formula; symmetry; system; theory; remark; result; experiment
SnNiO3 (0001) surface; R-3, no. 148; thickness t = 9.2 Å; PBEsol; -; surface energy 1.57 J/m2; -
InGeO3 (10-10) surface; P-31m, no. 162; thickness t = 13.9 Å; LDA; doubtful: it includes the strain energy of another functional's geometry; surface energy 1.30 J/m2; -
Ga8Te3Se3S2; Cm; Sn substituting for Ga (site 4 of 8), 1 in 16; PET-OMAD-S+D3(BJ) (machine-learned potential); -; substitution energy 1.02 eV; -
Al3NiCa3Si2 (10-10) surface; P-62m, no. 189; thickness t = 5.9 Å; HSE06; doubtful: it includes the strain energy of another functional's geometry; surface energy 1.25 J/m2; -
Sn3Ge11Si2; P3m1, no. 156; neutral Ge vacancy (VGe) (site 6 of 11), calculated in a cell of 48 atoms; r²SCAN; -; "mean outward shift of the defect site's first shell of neighbours -0.516 Å; largest shift of a host atom 2.106 Å"; -
Au3Pt; -; slab cut parallel to the (11-20) plane, slab thickness ca. 7 Å, Miller indices {110} in the underlying cubic lattice, Li substitution at the outermost Au positions; r²SCAN; -; work function 3.31 eV; -
Sn4Pb4Te5Se3; Cm, no. 8; -; vdW-DF-C09; -; calculated band gap 0.47 eV; -
V4N; Pm-3m, no. 221; -; PBEsol; -; "lattice constant a 3.884 Å; density 6.172 g/cm³; mean distance to the nearest neighbour 2.103 Å; mean distance from V to its 2 nearest neighbours 2.143 Å"; -
MoTiSi4 (100) surface; C2/m, no. 12; thickness t = 13.5 Å; r2SCAN-L; -; work function 4.50 eV; -
GaZnTiZr (100) surface; I-4m2, no. 119; thickness t = 8.3 Å; HSE06; -; density of states within about 0.2 eV of the Fermi level 0.765 states/eV per atom; -
Sn6MgCa; P4/mmm, no. 123; substitutional Hf impurity at the Ca site (HfCa), site fraction 1/4; r²SCAN; -; "lattice constant a 4.706 Å; lattice constant c 9.344 Å; mean distance from the doped site to its 12 nearest neighbours 3.212 Å; change in volume per atom -0.868 %"; -
Y3Zr3TaN8; R-3m; -; OFR2; -; density of states within about 0.4 eV of the Fermi level 0.163 states/eV per atom; -
Se (111) surface; Pm-3m, no. 221; thickness t = 9.7 Å; vdW-DF3-opt1; doubtful; work function 6.03 eV; Se (phase not stated): work function = 5.9 eV (clean surface in vacuum)
Zn3CdS2Te2; P3m1, no. 156; neutral Cd vacancy (VCd), 32-atom simulation cell, with respect to the elemental phases; PBEsol; doubtful; formation energy 2.76 eV; -
CoIr2Ge4; C2/m, no. 12; -; BEEF-vdW; -; density of states within about 0.2 eV of the Fermi level 0.448 states/eV per atom; -
Pt6FeV2 (10-10) surface; P-62m, no. 189; thickness t = 6.4 Å; HSE12s; not the ground state; net magnetic moment 0.99 μB/atom; -
Al5Mo; R-3c, no. 167; substitutional W impurity at the Mo site (WMo), site fraction 1/8; r2SCAN+SOC; -; density of states within about 0.4 eV of the Fermi level 0.244 states/eV per atom; -
NpOS; P4/nmm; (100) surface, 5.6 Å film; PBEsol; -; net magnetic moment 1.00 μB/atom; -
SrCuO2; Cmcm; -; HSE06; -; density of states within about 0.4 eV of the Fermi level 0.130 states/eV per atom; -
Ir3Mo; P6_3/mmc, no. 194; substitutional Ti impurity at the Mo site (TiMo), site fraction 1/6; r²SCAN; -; density of states within about 0.4 eV of the Fermi level 0.532 states/eV per atom; -
IrB3 (11-20) surface; P6_3/mmc, no. 194; thickness t = 5.8 Å; PBEsol; -; surface energy 2.17 J/m2; -
Sn2Ti2Sc2O; I4/mmm, no. 139; neutral N interstitial (N(i)), calculated in a cell of 35 atoms; r²SCAN; -; largest shift of a host atom 2.929 Å; -
MoGeO4 (110) surface; I4_1md, no. 109; thickness t = 6.8 Å; MS1; -; electron affinity 4.76 eV; -
GaCsSe2; C2/c, no. 15; neutral Cs vacancy (VCs), 32-atom simulation cell, with respect to the elemental phases; r²SCAN; -; formation energy 4.00 eV; -
Ta2Si; I4/mcm, no. 140; -; PBEsol; -; density of states within about 0.4 eV of the Fermi level 0.591 states/eV per atom; -
Hf2GaRbO6; P4/mmm, no. 123; neutral O vacancy (VO) (4-fold site), calculated in a cell of 30 atoms; HSEsol; -; "calculated widest gap near the Fermi level 3.757 eV; calculated gap between filled and empty levels 3.757 eV"; -
La3Ir2PtSn3; P31m; In substituting for Sn, 1 in 9; r2SCAN+SOC; -; density of states within about 0.4 eV of the Fermi level 0.491 states/eV per atom; -
Ni4YSb2 (100) surface; P4_2/mnm, no. 136; thickness t = 11.1 Å; optB86b-vdW; doubtful: the cells may differ in a second way, such as a distortion that only some of them made, so their differences needn't come from the stated change; density of states within about 0.2 eV of the Fermi level 0.912 states/eV per atom; -
RuKO3 (10-11) surface; R-3m, no. 166; thickness t = 8.9 Å; r²SCAN; -; work function 3.20 eV; -
Rh2FeGe; -; slab cut parallel to the (100) plane, roughly 8 angstroms thick, using the ordered phase's crystallographic axes, outermost iron atoms replaced by cobalt; HSE12; doubtful; work function 4.55 eV; -
ZnIr4Ca2P3; P-4m2, no. 115; neutral antisite Zn on the P sublattice (ZnP) (5-fold site), calculated in a cell of 30 atoms; HISS; -; density of states within about 0.4 eV of the Fermi level 0.258 states/eV per atom; -
In4Pt2Rh; C2/m, no. 12; -; PBEsol; -; volume 20.5 Å³/atom; -